{"formula": "trigonal ordered Sc0.5Al1.5YN3", "sg": "P3m1", "xc": "MACE-MPA-0 (machine-learned potential)", "ΔHf [eV atom⁻¹]": -1.3}
{"formula": "rhombohedral GaAlO3", "sg": "R3", "xc": "GGA-PBE", "ΔHf [eV atom⁻¹]": -2.3}